Computed values

| Crystal | System | Functional | Remark | Result |
|---|---|---|---|---|
| H-terminated Si(001)-(2×1) except at the reaction site | reaction H2O(g) → OH* + H* (dissociative adsorption; OH goes to the Si atom and H to the Ge atom) at the two atoms of one dimer (bare Si and bare Ge), 2.36 nm² cell | transition-state theory on ωB97M-V//r²SCAN+rVV10 | r2SCAN+rVV10 missed its lab check on barriers | log10 of the gas-surface reaction rate in s⁻¹ per free site at a reactant gas pressure of 1 Torr and 600 °C 4.5; log10 of the gas-surface reaction rate in s⁻¹ per free site at a reactant gas pressure of 1 Torr and 800 °C 4.2; log10 of the gas-surface reaction rate in s⁻¹ per free site at a reactant gas pressure of 1 Torr and 1000 °C 4.0; log10 of the rate constant in s⁻¹ from the adsorbed state at 400 °C 9.5; log10 of the rate constant in s⁻¹ from the adsorbed state at 600 °C 10.1; log10 of the rate constant in s⁻¹ from the adsorbed state at 800 °C 10.6 |
| wurtzite Ga0.75Sc0.25N with B on 16.7% of the cation sites | stress-free, one quasi-random Ga28Sc12B8N48 cell | HSE06 on r²SCAN+rVV10 geometries | this method missed its lab check | calculated E_g (counting any defect levels) 3.40 eV |
| NHN(ads) → N2(ads) + H(ads) on TiN(100) with mixed N/Ti termination | - | rev-vdW-DF2 | not checked against measurements | reaction energy with each species adsorbed separately -0.43 eV |
| an N dangling bond (backed by two Si) near the interface of nitrided SiO2 on Si0.75Ge0.25(110) strained to Si | 0.3 Å into the amorphous SiO2 from interface 2, total charge 0, reaction: N• + H2 → N-H + H | hybrid DFT (HSE06) | one path at one site in one model; the released atom ends up bonded, not free; the reactants have a lower arrangement; not checked against measurements | barrier for the forward reaction 0.55 eV; energy difference between final and initial states, E_f − E_i -1.06 eV |